Simulation summary

ZnF₂(110) slab, vacancy left by removing a top Zn atom (originally bonded to 5 F) and 2 F, surface area of 1.65 nm² per cell by rev-vdW-DF2//r2SCAN+rVV10 (remark: not checked against measurements) → change in energy once the other metal atoms can change sites -0.64 eV